crystal, space group, case, theory, remark, result
gas-phase reaction [ZnH(OMe)]2 → 2 ZnH(OMe), -, -, a collision-limit estimate on CCSD(T)//PBE0-D3(BJ), not checked against measurements, log10 of an upper bound on the high-pressure rate constant in s⁻¹ (200 °C) -3.1; log10 of an upper bound on the high-pressure rate constant in s⁻¹ (300 °C) 0.5; log10 of an upper bound on the high-pressure rate constant in s⁻¹ (400 °C) 3.0
RP-structured Ba3Hf2O7, -, "(001) film at 0% biaxial strain, space group I4/mmm, the ideal Ruddlesden-Popper cell's axes a ≤ b", PBEsol on r²SCAN+rVV10 geometries, this method missed its lab check, optical permittivity along a 4.52; optical permittivity along b 4.52; optical permittivity along c 4.57
SiH2Cl2* dissociation to SiH2Cl* + Cl* at the (110) surface of molybdenum, -, -, r²SCAN+rVV10//rev-vdW-DF2, the same calculation in rev-vdW-DF2 missed its lab check; it probably has a faster way to split, activation barrier from the adsorbed reactant 0.01 eV; energy of the transition state relative to the gas-phase reactant -2.86 eV
baddeleyite (ZrO2), -, "nearest-neighbor H_{i}–F_{O} pair, in its lowest form at each charge", r2SCAN meta-GGA, not checked against measurements, relaxation volume (charge 0) 1.7 Å³; slope of the formation energy with tensile biaxial strain in the (001) plane (charge 0) -39 meV/%; slope of the formation energy with tensile strain under uniaxial stress along [100] (charge 0) -26 meV/%
"aqueous conversion of [Co(C2H4NO2)(H2O)4]⁺ (octahedral, quartet, ligand bound by 1 amine N and 1 carboxyl O) to [Co(C2H4NO2)(H2O)5]⁺ (octahedral, quartet, ligand bound by 1 carboxyl O)", -, "balanced by liquid water; ligand, in any protonation state: glycinate", r²SCAN-D4/SMD//B3LYP-D4 with no outer waters, not checked against measurements, standard Gibbs energy change at 25 °C 34.5 kJ/mol
the gas-phase reaction BMe2(NCO) → BMe2 + NCO, -, -, a collision-limit estimate on r²SCAN-D4//PBE0-D3(BJ), not checked against measurements, log10 of an upper bound on the high-pressure rate constant in s⁻¹ (200 °C) -41.6; log10 of an upper bound on the high-pressure rate constant in s⁻¹ (300 °C) -31.0; log10 of an upper bound on the high-pressure rate constant in s⁻¹ (400 °C) -23.6
SF6 on α-cristobalite SiO2(101) with 4.9 single silanols per nm², -, "coverage 0.61 per nm², intact", RPBE-D3//r²SCAN+rVV10, the same calculation in r2SCAN+rVV10 missed its lab check, adsorption energy (negative if bound) -0.19 eV
diamond cubic Si, "Fd-3m, #227", "nearest-neighbor Ga_{Si}–Ga_{Si} pair, charge -1, spin 1/2, about D3d symmetry, nucleus: Ga with 3 Si at 2.38 Å and 1 Ga at 2.59 Å, part of the defect and with the most spin, mean of 2 alike", DD-PBE0 on HSE06 geometries, -, net spin on the atom (in its Voronoi cell) 0.229 electrons
gas-phase reaction Al(CH3CH(CH2)CH3)2(CH3O) → Al(CH3CH(CH2)CH3)(CH3O)(CH3) + CH3CHCH2, -, -, transition-state theory on PBE0-D3(BJ) with Lindemann falloff, the same calculation in ωB97M-V missed its lab check on main-group rates, "log10 of the rate constant in s⁻¹ (300 °C, in 100 Pa of N2) -1.3"
zinc-blende Si0.5Ge0.5, -, "Si-site vanadium, an ordered alloy, in its lowest form at each charge", HSE06 hybrid DFT, not checked against measurements, "relaxation volume (charge -1, Fermi level at the valence band top) 7.3 Å³; relaxation volume (charge -1, Fermi level at the conduction band bottom) 10.1 Å³; slope of the formation energy with tensile biaxial strain in the (001) plane (charge -1, Fermi level at the valence band top) -50 meV/%; slope of the formation energy with tensile strain under uniaxial stress along [110] (charge -1, Fermi level at the valence band top) -24 meV/%"
"(-111) crystal plane of beta-phase ZrF4, as a surface", -, "reaction Zr(hfac)2* + F* + Hhfac(g) → Zr(hfac)3* + HF(g) at a top Zr atom (originally bonded to 6 F), 1.80 nm² cell", RPBE//r²SCAN+rVV10, not checked against measurements; a state may be metastable, reaction energy of the ligand's uptake 1.00 eV
the aqueous reaction H2O + GeF2(GeH3)2 → GeH4 + GeF2(OH)(GeH3), -, "undissociated molecules at 1 mol/L in pure water, no explicit solvent", ωB97M-V/SMD//B3LYP-D4, checked against only a few measurements, Gibbs energy of reaction at 25 °C -24.4 kJ/mol; electronic energy of reaction -4.3 kJ/mol
aqueous deprotonation reaction [BiCl2(H2O)6]⁺ → [BiCl2(OH)(H2O)2] + H⁺ + 3 H2O, -, -, r²SCAN-D4/SMD//B3LYP-D4 with no outer waters and a literature proton hydration energy, the same calculation in ωB97M-V/SMD missed its lab check; the method's mean absolute error on like measurements is 4.0 log units, pKa at 25 °C -1.0
elementary step O2* → 2O* on Ru(0001) in the presence of 2.9 C2H5* per nm², -, 1.02 nm² cell, optB88-vdW//rev-vdW-DF2, "the same calculation in rev-vdW-DF2 missed its lab check on clean surfaces' barriers; the layer rearranges into a higher form than its reference, and a lower one may exist; the search may have missed a lower arrangement of the layer; any barrier to entering the layer is left out; no saddle, as the path falls straight to the products", energy of the proposed path's top relative to the gas-phase reactant -2.28 eV
"W (110), bare", -, "HfCl4 adsorbed on a full inhibitor layer of pyridine (bound by pyridine → C5H4N* + ½ H2; 4.7 per nm²), less one molecule per cell,, 1.48 nm² cell", r²SCAN+rVV10, "not checked against measurements; the inhibitors move aside, over an unknown barrier", molecular adsorption energy (negative if bound) -3.02 eV
gaseous SnMeCl3, -, name: trichloro(methyl)tin, PBE0-D3(BJ)//ωB97X-D3(BJ), not checked against measurements, vertical ionization energy 10.86 eV; adiabatic ionization energy 10.32 eV; vertical electron affinity 0.43 eV; adiabatic electron affinity 1.79 eV; anion vertical detachment energy 3.14 eV
V_O with 2 added F near the a-Al2O3/a-InGaZnO4 interface, -, 1.5 Å into the amorphous InGaZnO4 from interface 1, HSE06 hybrid DFT, one site in one model; a nearby site is lower; a lower state of another sort isn't counted; a lower structure may be missing; not checked against measurements, "passivation reaction energy (negative if exothermic) exchanging atoms with F2 molecules (Fermi level at mid-gap of amorphous InGaZnO4) -5.21 eV; passivation reaction energy (negative if exothermic) from 2 HF, releasing H2 (Fermi level at mid-gap of amorphous InGaZnO4) 0.60 eV"
D022 Ni3V, -, -, r2SCAN meta-GGA, not checked against measurements, share of the projected density of states at the Fermi level (V s orbitals) 2 %; share of the projected density of states at the Fermi level (V p orbitals) 1 %; share of the projected density of states at the Fermi level (V d orbitals) 42 %; share of the projected density of states at the Fermi level (Ni s orbitals) 3 %; share of the projected density of states at the Fermi level (Ni p orbitals) 4 %; share of the projected density of states at the Fermi level (Ni d orbitals) 47 %
the gas-phase dissociative electron attachment e⁻ + IrFCl2 → IrCl2⁻ + F, -, -, B2GP-PLYP-D3(BJ)//ωB97X-D3(BJ), not checked against measurements, thermochemical threshold energy at 0 K 0.12 eV
one added water molecule (whole or as two hydroxyls) in amorphous In-Ga-Zn oxide (In:Ga:Zn = 3:2:1), -, "at a site beside a void where it rests at charge 0 as two hydroxyls, with O bonded to Ga at 1.96 Å, In at 2.11 Å, and O bonded to Ga at 2.01 Å, Zn at 2.15 Å, In at 2.28 Å", HISS, "a learned potential made the glass; not checked against measurements, and a related check on crystals missed; one site in one model", energy as two hydroxyls less that as the whole molecule -0.89 eV
F-covered bixbyite In2O3(111) with 3.4 F atoms per nm², -, "reaction In* + 3 F* + 2 SiCl4(g) → In vacancy + InFCl2(g) + 2 SiFCl3(g) at a top In atom (originally bonded to 3 O and 3 F), 1.78 nm² cell", HSE06-D3(BJ)//r²SCAN+rVV10, r2SCAN+rVV10 missed its lab check on which materials etch, overall reaction energy per atom removed 3.88 eV
vacuum-separated Hf0.5Zr0.5O2 (001) slab containing 6 cation planes and constructed from the non-centrosymmetric orthorhombic structure (space group Pca2_1), -, "polar axis c, Hf and Zr in alternate planes, with 1 × (OH⁻ added on the positive face and H⁺ added on the negative face) per 26 Å² cell", HSE06 on r²SCAN+rVV10 geometries, not checked against measurements; sensitive to the arrangement of H; the k-mesh can miss a band edge, "electron affinity (from the bulk band edge, polarization's positive face) 1.85 eV; electron affinity (from the bulk band edge, polarization's negative face) 1.65 eV"
"SiH2(NEt2)2 adsorbed on hydroxylated monoclinic HfO2(-111), with 2.3 terminal OH, 2.3 bridging OH and 2.3 H2O per nm²", -, "coverage 0.57 per nm², intact", r²SCAN+rVV10, -, net Bader charge on the adsorbate 0.06 e; vacuum level shift on adsorption -0.45 eV
Si dangling bond (backed by three O) with added H near the interface of nitrided SiO2 on Si(001), -, 5.9 Å into the amorphous SiO2 from interface 1, HSE06 hybrid DFT, one site in one model, net spin moment (charge state 0) 0.00 μB
bare (111)-oriented copper surface, -, "O atom (bonded to S, and to Cu of the surface) of intact adsorbed MeSO3H, coverage 1.14 per nm²", PBEsol ΔSCF on r²SCAN+rVV10 geometries, "its lab check passed, but had no case like this", "core-level O 1s binding energy (from the Fermi level, calibrated to one measured line) 532.15 eV"
non-crystalline Si3N4 functionalized with NH2 at 4.3 groups/nm² and NH at 4.3 groups/nm², -, "C atom (bonded to 3 H and C) of intact adsorbed BuNH2, coverage 0.86 per nm²", r²SCAN ΔSCF on r²SCAN+rVV10 geometries, "its lab check passed, but had no case like this; one small patch, and a learned potential made the glass; the surface is metastable, as it has a lower form; a bond of the surface opens", "core-level C 1s binding energy (from the vacuum level of the adsorbate-free surface, calibrated to one measured line) 290.09 eV"
"threefold-coordinated As with a dangling bond, bonded to one As, one Ga and one In, near the interface of Al2O3 on the As-terminated In0.5Ga0.5As(001) surface", -, "1.3 Å into the In0.5Ga0.5As from interface 2, the lower As-terminated (001) face of In0.5Ga0.5As against Al2O3", TASK, one site in one model; one charge is only metastable; the same calculation in HSE06 failed its lab check on Si and SiC, transition level above valence band of In0.5Ga0.5As (0/-1) -0.40 eV
amorphous In-Ga-Zn-O (In:Ga:Zn = 4:2:3), -, "O atom (neighbours Zn at 2.00 Å (which has 5 O), In at 2.11 Å (5 O), In at 2.12 Å (5 O), Ga at 2.15 Å (4 O); 2.66 Å from the defect) at an O vacancy holding one H (charge +1; as H on metal; the missing O was bonded to 2 In and 1 Ga; nearest metals Ga at 1.7 Å, In at 2.2 Å, In at 2.3 Å, Zn at 2.7 Å and Zn at 3.5 Å)", HSE06 on r²SCAN geometries, such values missed their lab check; a learned potential made the glass, quadrupole coupling C_Q of ¹⁷O -2.96 MHz; field-gradient asymmetry η 0.68
amorphous InGaZnO4 cooled from the melt at 3 K/ps, -, "O atom (neighbours Ga at 1.80 Å (which has 4 O), Zn at 1.94 Å (4 O), Zn at 1.99 Å (5 O); 3.3 Å from the defect) at an O vacancy (charge 0; the missing O was bonded to 2 In, 1 Ga and 1 Zn; nearest metals Ga at 1.5 Å, Zn at 1.8 Å, In at 2.0 Å, In at 2.5 Å and Zn at 3.3 Å)", r2SCAN meta-GGA, such values missed their lab check; a learned potential made the glass, quadrupole coupling C_Q of ¹⁷O -4.91 MHz; field-gradient asymmetry η 0.44
cubic Y2O3, Ia-3, "Ge on Y's site, charge +1, on the Y site with 6 O at 2.25 to 2.33 Å, atom: Y with 6 O at 2.21 to 2.54 Å, 4.0 Å from the defect", r²SCAN ΔSCF, "such values missed their lab check, which had only other elements", core-level Y 3d binding-energy shift (relative to the same site in the perfect crystal) 0.56 eV; core-level Y 3d binding-energy shift (relative to the mean over Y's sites in the perfect crystal) 0.54 eV; initial-state part of the Y 3d shift (relative to the same site in the perfect crystal) 0.59 eV; final-state (screening) part of the Y 3d shift (relative to the same site in the perfect crystal) -0.03 eV
(0001)-oriented hexagonal La2O3 with a hydroxylated surface carrying 10.0 OH sites per nm², -, "adsorbed product of the step O-H* + MoO2Cl2 → O-MoO2Cl* + HCl, coverage 0.83 per nm²", r²SCAN on r²SCAN+rVV10 geometries, "one of several forms of this termination; the surface is metastable, as it has a lower form; the product may have lower forms", shift of the vacuum level by the adsorbate (relative to the adsorbate-free surface) 1.28 eV
gas-phase reaction e + IrClBr2 → IrBr2 + Cl⁺ + 2e, -, -, CCSD(T)//ωB97X-D3(BJ), not checked against measurements, thermochemical threshold energy at 0 K 15.39 eV